First-principles data

According to MACE-MPA-0 (machine-learned potential), HfTiMoC2N in Imm2, #44 has a formation energy referenced to the Imm2 phases of Hf2MoC2N and Ti2MoC2N of 15.36 meV atom⁻¹.